DFT results

## Sc4P in Pbcm
r2SCAN meta-GGA results
mean atomic volume: 22.1 Å³/atom

## Hf4Sb2O13 in Ima2
r2SCANh results
mean atomic volume: 10.9 Å³/atom

## K4AuInSn3 in Cc
DFT (PBE) results
net magnetic moment μ: 0.00 Bohr magnetons per atom

## orthorhombic PaCI in Pmmn
r2SCAN+rVV10 results
mean atomic volume: 28.4 Å³/atom

## tetragonal CsLi3Cd2S4 in I-4m2
HSE06 hybrid DFT results
calculated bandgap: 3.21 eV

## triclinic BaSb2O4 in P-1
r2SCAN+rVV10 results
heat of formation: -1.97 eV atom⁻¹

## hexagonal KCuSe in P63/mmc
r2SCAN meta-GGA results
mass per unit volume: 4.18 g/cm^3
E_compound − E_competing phases: 8 meV per atom
atomization energy per atom: 3.23 eV atom⁻¹

## tetragonal Li2CrH4 in I4/mmm
r2SCAN meta-GGA results
heat of formation: -0.12 eV atom⁻¹

## Gd2MnTe4 in Fd-3m
r2SCAN meta-GGA results
largest atom-resolved magnetic moment: 7.07 μ_B
saturation magnetic polarisation J_s: 0.90 T
E(lowest non-FM order) − E(FM): 8 meV per magnetic atom

## tetragonal CdAs2 in I4122
r2SCAN meta-GGA results
net magnetic moment μ: 0.00 Bohr magnetons per atom

## tetragonal TlMgPS4 in I-4
HSE06 hybrid DFT results
calculated bandgap: 2.94 eV

## KRuWO6 in Ima2
r2SCAN+U results
largest atom-resolved magnetic moment: 1.41 μ_B
saturation magnetic polarisation J_s: 0.00 T
E(lowest non-FM order) − E(FM): -33 meV per magnetic atom